formula & symmetry & observed & method & result \\
\hline
ordered Sn$_{0.5}$Si$_{0.5}$Se$_2$ & I$\bar{4}$ & - & DFT-HSE06 & computed direct gap E$_g$^dir 2.61 eV; computed band gap with SOC 2.53 eV \\
Sr2PbSnTe4 & R-3m & - & DFT-HSE06 & computed direct gap E$_g$^dir 1.87 eV; computed band gap with SOC 1.31 eV \\
sodium aluminum telluride NaAlTe$_2$ & I$\bar{4}$2d & - & DFT-HSE06 & computed direct gap E$_g$^dir 3.09 eV; computed band gap with SOC 2.91 eV \\
ordered Hg$_{0.75}$Zn$_{0.25}$Se & I$\bar{4}$2m & - & HSEsol & computed direct gap E$_g$^dir 0.31 eV; computed band gap with SOC 0.19 eV; density 7.64 g/cm3; energy above the convex hull of competing phases 6 meV atom⁻¹ \\
Bi4Ti3O12 & Cc & Bi4Ti3O12 (orthorhombic, Aea2): density 7.85 g/cm³; Bi4Ti3O12 (phase not stated): band gap 3.2 eV & DFT-HSE06 & computed direct gap E$_g$^dir 3.92 eV; computed band gap with SOC 3.34 eV; density 7.92 g/cm3; energy above the convex hull of competing phases 4 meV atom⁻¹ \\
ScAlGe$_3$O$_9$ & P$\bar{1}$ & - & DFT-r2SCAN & computed direct gap E$_g$^dir 3.52 eV \\
BeSi$_5$As$_2$ & P$\bar{4}$m2 & - & DFT-HSE06 & computed direct gap E$_g$^dir 1.29 eV; computed band gap with SOC 1.14 eV \\
fluorite-type MgF$_2$ & - & MgF2 (P42/mnm): optical gap 11.8 eV (single crystal) & DFT-HSE06 & computed direct gap E$_g$^dir 9.41 eV \\
Ca$_3$MgHfSi$_3$O$_{12}$ & Ia$\bar{3}$ & - & DFT-HSE06 & computed direct gap E$_g$^dir 5.96 eV \\
YTi3O6 & P-1 & - & DFT-HSE06 & computed direct gap E$_g$^dir 1.49 eV \\
manganese oxide MnO$_2$ & Pbca & MnO2 (pyrolusite, P42/mnm): band gap 0.25 eV & DFT-HSE06 & computed direct gap E$_g$^dir 2.23 eV \\
UGeTe$_4$ & Cmc2$_1$ & - & HSE06+D3 & computed direct gap E$_g$^dir 1.15 eV; density 7.70 g/cm3; energy above the convex hull of competing phases 32 meV atom⁻¹ \\
MgBe2F6 & Ibam & - & DFT-HSE06 & computed direct gap E$_g$^dir 9.70 eV; density 2.14 g/cm3; energy above the convex hull of competing phases 37 meV atom⁻¹ \\
copper vanadium oxide CuVO$_4$ & P$\bar{1}$ & - & r2SCAN+U & computed direct gap E$_g$^dir 0.63 eV \\
bismuth indium selenide BiInSe$_2$ & P2$_1$/m & - & DFT-HSE06 & computed direct gap E$_g$^dir 0.39 eV \\
ordered Li$_3$Sb$_{0.5}$As$_{0.5}$ & I4$_1$/amd & - & DFT-HSE06 & computed direct gap E$_g$^dir 1.50 eV; computed band gap with SOC 1.25 eV; density 3.14 g/cm3; energy above the convex hull of competing phases 17 meV atom⁻¹ \\
CaSn2Te3 & Immm & - & r2SCANh & computed direct gap E$_g$^dir 1.07 eV; computed band gap with SOC 0.86 eV; density 5.61 g/cm3; energy above the convex hull of competing phases 28 meV atom⁻¹ \\
Cs2AgLuCl6 & Fm-3m & - & r2SCAN+rVV10 & computed direct gap E$_g$^dir 4.70 eV \\
pyrite-type CdSe$_2$ & - & - & DFT-HSE06 & computed direct gap E$_g$^dir 1.72 eV; computed band gap with SOC 1.47 eV \\
potassium copper antimonide K$_2$CuSb & Cmcm & - & DFT-HSE06 & computed direct gap E$_g$^dir 1.98 eV; computed band gap with SOC 1.74 eV; density 3.30 g/cm3; energy above the convex hull of competing phases -34 meV atom⁻¹ \\
Na$_3$Ge$_3$TaSi$_2$O$_{14}$ & P1 & - & DFT-HSE06 & computed direct gap E$_g$^dir 5.63 eV; computed band gap with SOC 5.62 eV \\
stannite Ag$_2$CdGeSe$_4$ & I$\bar{4}$2m & - & HSEsol & computed direct gap E$_g$^dir 0.81 eV; density 5.81 g/cm3; energy above the convex hull of competing phases 0 meV atom⁻¹ \\
zirconium tin oxide Zr$_2$SnO$_6$ & P4$_2$/mnm & - & DFT-HSE06 & computed direct gap E$_g$^dir 4.38 eV; computed band gap with SOC 4.39 eV; density 5.84 g/cm3; energy above the convex hull of competing phases 58 meV atom⁻¹ \\
tungsten oxide WO$_3$ & Imm2 & WO3 (P21/c): smallest direct gap 3.5 eV (direct optical gap, photoelectrochemical) & DFT-r2SCAN & computed direct gap E$_g$^dir 2.18 eV \\